DFT results

formula & space group & theory & remark & average ε$_{∞}$ & directionally averaged long-wavelength refractive index \\
\hline
Cd$_{4}$SiGeO$_{8}$ & F-43m & DFT-PBEsol & doubtful & 4.783 & 2.187 \\
SnCa$_{2}$Te$_{3}$ & Immm & DFT-PBEsol & doubtful & 13.11 & 3.621 \\